HSE12 run on YZn2AlGa (F222) finished: theoretical E_gap = 0.00 eV
PBEsol+D3 run on Te4AsP3Cl4 (P3m1) (remark: doubtful: it relaxed to a cell whose proportions differ from the given one's by over 8%) finished: theoretical E_gap = 1.01 eV